Computed values

Compound & Symmetry & Theory & Remark & Energy of mixing from LiCl and NaCl in the P63/mmc structure [meV/atom] \\
\hline
NaLiCl2 & Amm2 & AM05 & doubtful: it includes the strain energy of another functional's geometry & 41.72 \\